atomic chlorine overlayer on the tungsten (110) surface (in-plane cell area 1.14 nm²) was studied in rev-vdW-DF2, where its φ (coverage 0.9 nm⁻²) equals 4.91 eV, its Δq_Bader per adsorbate (mean, negative for electron gain) at 0.9 nm⁻² equals -0.59 e, its φ (coverage 3.5 nm⁻²) equals 4.61 eV, its Δq_Bader per adsorbate (mean, negative for electron gain) at 3.5 nm⁻² equals -0.60 e, its φ (coverage 5.3 nm⁻²) equals 4.49 eV and its Δq_Bader per adsorbate (mean, negative for electron gain) at 5.3 nm⁻² equals -0.59 e. A freestanding [2-1-10]-oriented nanowire, 0.46 nm in diameter, of vanadium disilicide (VSi2) [P6222] (modeled as a periodic V2Si4 cell of 6 atoms) was studied in PBEsol on rescaled r2SCAN geometries (remark: this method missed its lab check on elements' work functions; counted from a Fermi level inside its gap), where its workfunction ϕ equals 4.47 eV.